Calculations on triclinic Cu2GaAlSe3S (P1, No. 1) with DFT (PBEsol) yield an aggregate compressional wave velocity V_P of 4.873 km/s, a S-wave velocity of the polycrystalline material of 2.525 km/s and a θ_D from the mean sound velocity of 307.4 K.
With HSE06 hybrid DFT, we obtain for rhombohedral Ag3TiF7 (R3m, No. 160) a computed E_gap of 3.30 eV.
Calculations on orthorhombic Si3CSn2 (Imm2, No. 44) (+0.75% biaxial strain in the (100) plane) with PET-OMAD-S (machine-learned potential) (remark: without LO-TO splitting) yield a highest-frequency Γ mode without LO–TO splitting of 528 cm-1.
With DFT (PBEsol), we obtain for Ga5N3P2 (R-3m) a single-crystal elastic constant C33 of 291.0 GPa, a single-crystal elastic constant C44 of 70.08 GPa, a Poisson's ratio from the Hill-averaged bulk and shear moduli of 0.335, an aggregate compressional wave velocity V_P of 5.872 km/s, a S-wave velocity of the polycrystalline material of 2.926 km/s and a θ_D from the mean sound velocity of 426.4 K.
Calculations on tetragonal CaYPt2 (P4/mmm, No. 123) with HSE06 hybrid DFT yield a lowest zone-center optical phonon frequency (negative if imaginary) of 70.18 cm-1.
Calculations on tetragonal Zr2CuAl (I4/mmm, No. 139) with HSE06 hybrid DFT (remark: doubtful: it includes the strain energy of another functional's geometry) yield a heat of formation of -0.28 eV per atom.
Calculations on Sc2LaNi (P4mm) with r2SCAN meta-GGA yield a heat of formation of -0.10 eV per atom.
Calculations on monoclinic KO2Cl (C2/c, No. 15) with DFT (PBEsol) yield a heat of formation of -0.76 eV per atom.
Calculations on triclinic arsenic monoxide (AsO) (P-1, No. 2) with HSE06+D3(BJ) yield a density of electronic states g(E) within roughly 0.4 eV on either side of the Fermi level of 0.037 states/eV per atom.
Calculations on trigonal Al4N2PAs (P3m1, No. 156) with PET-OMat-S (machine-learned potential) yield a heat of formation of -0.65 eV per atom.
With DFT (PBEsol), we obtain for CuAl4Si (I41/amd) a density of electronic states g(E) within roughly 0.4 eV on either side of the Fermi level of 0.318 states/eV per atom.
Calculations on quicklime (CaO) (+0.8% uniaxial strain along [110]) with r2SCAN meta-GGA yield a strain energy E_s of 0.536 meV atom⁻¹ and a σ_uniaxial (tensile > 0) of 1.553 GPa.
Calculations on cubic inverse perovskite Sr3GeO with DFT (PBEsol) yield a largest normal-mode wavenumber at the simulation cell's Brillouin-zone center of 359.3 cm-1.
Calculations on rhombohedral LuScB2O6 (R-3, No. 148) with HSE06 hybrid DFT yield a computed E_gap of 6.59 eV.
Calculations on Ba2LaSbO6 (C2/m) (on the lattice of Ba2LaBiO6) with HSE06 hybrid DFT yield a computed lowest direct band-gap energy E_dir of 5.370 eV.
With MGGAC, we obtain for Mg3HgTe4 (P-43m) a computed lowest direct band-gap energy E_dir of 2.312 eV.